Simulation summary

Within DD-r2SCAN, an Y vacancy defect (Vac_Y) in cubic Y₂O₃ (space group Ia3̄) (on the Y site with 6 O neighbours at a mean 2.28 Å, net spin 0 μB at charge -1 and 1 μB at charge -2, in a metastable form at charge -1) (remark: one charge is never the lowest (negative U); a lower electronic state was found; one charge would lose its carrier to a band; the host itself traps this carrier about as well) is found to have a (-/2-) CTL above the VBM of -0.13 eV and a (-/2-) CTL below the CBM of 6.94 eV.